Simulation summary

Mo3Bi2Te3 (100) surface (C2/m, no. 12) / r²SCAN+rVV10 / specific surface energy: 0.34 J m-2
BiGe2O6 (2-1-12) surface (P-31m, no. 162) / r²SCAN+rVV10 / specific surface energy: 1.14 J m-2
Sr4Mn3O10 (Cmce), (010) surface / r²SCAN+U / specific surface energy: 0.88 J m-2
SnGa2MoTa8 (11-4) surface (C2/c, no. 15) / r2SCAN meta-GGA / specific surface energy: 2.18 J m-2
HfMgO2 (0001) surface (P63/mmc, no. 194) / DFT (PBEsol) (remark: may be polar) / specific surface energy: 1.89 J m-2
ScSbTe3 (131) surface (Fddd, no. 70) / r2SCAN meta-GGA / specific surface energy: 0.28 J m-2
ZrW2O8 (C2/c), (11-1) surface / r2SCAN meta-GGA / specific surface energy: 0.74 J m-2
AlPt5Ti5Ge2Si2 (103) surface (I-4m2, no. 119) / r2SCAN meta-GGA / specific surface energy: 1.93 J m-2